ordered Al₂Se₁.₅Te₁.₅ [P2/m], (001) plane strained biaxially by -1% by PBE+D3(BJ) => lattice constant a 6.564 Å, lattice constant b 3.727 Å, lattice constant c 9.699 Å, density 5.094 g/cm³, mean distance to the nearest neighbour 2.561 Å, shortest distance from Se to its first shell of neighbours 2.439 Å